Calculated properties

When Ni2CoPtSi4 (Pm) (fixed PtPdNi2Si4 cell) is calculated with r²SCAN, the density of states within about 0.2 eV of the Fermi energy is 0.278 states/eV per atom.

When AlFe3Mo3Ge (Pm) (+0.8% biaxial strain parallel to (010)) is calculated with PBEsol, the density of states within about 0.2 eV of the Fermi energy is 0.800 states/eV per atom, the spin polarization ratio near the Fermi energy is -5.29 % and the highest spin magnetic moment among all atomic sites is 2.195 μB.